| Formula | Space group | Case | Method | Remark | Surface energy [J/m²] |
|---|---|---|---|---|---|
| Mo2HfN3 | P6322 | (10-10) facet, 4.3 Å slab | PET-OMat-S (machine-learned potential) | - | 2.1 |
| ScAsS | P4/nmm | (100) surface, 7.3 Å film | r2SCAN+D3(BJ)-ATM | - | 0.8 |
| FeMnSi | P-62m | (10-10) facet, 16.4 Å slab | DFT-PBEsol | - | 2.7 |
| CoFeMnTi | F-43m | (110) facet, 4.0 Å slab | SevenNet-0 (machine-learned potential) | - | 1.7 |
| Co3Mn | I4/mmm | (100) facet, 5.2 Å slab | MEAM (force field) | - | 2.0 |
| scandium(III) selenide | Fddd | (001) facet, 22.8 Å slab | r2SCAN+D3(BJ) | doubtful: it includes the strain energy of another functional's geometry | 0.7 |
| CdPb3SeTe3 | Amm2 | (010) facet, 17.6 Å slab | HISS | doubtful: it includes the strain energy of another functional's geometry | 0.3 |
| GaPtGe | F-43m | (110) facet, 10.5 Å slab | MACE-MPA-0 (machine-learned potential) | - | 0.8 |
| Pt2La3Ca | Pmc21 | (110) facet, 4.3 Å slab | vdW-DF-cx | doubtful: it includes the strain energy of another functional's geometry | 1.1 |
| Sc2RuIr | Fm-3m | (110) surface, 4.5 Å film | DFT-PBEsol | - | 2.1 |
| Al4Ni2ScCa | Amm2 | (010) facet, 10.0 Å slab | DFT (r2SCAN) | - | 1.6 |
| Ag8Sc | I4/mmm | (100) facet, 8.6 Å slab | optB88-vdW | doubtful: it includes the strain energy of another functional's geometry | 1.1 |
| Mg2Ca6N | Fm-3m | (111) facet, 5.9 Å slab | PET-OMat-S (machine-learned potential) | - | 0.4 |
| AlGa2N2As | Imm2 | (100) facet, 6.8 Å slab | DFT (r2SCAN) | - | 1.0 |
| Ru2Ti3 | P4/mmm | (110) facet, 6.5 Å slab | hybrid DFT (HSE06) | doubtful: it includes the strain energy of another functional's geometry | 2.7 |
| ZnO | Pnma | (100) surface, 14.2 Å film | DFT (r2SCAN) | - | 0.9 |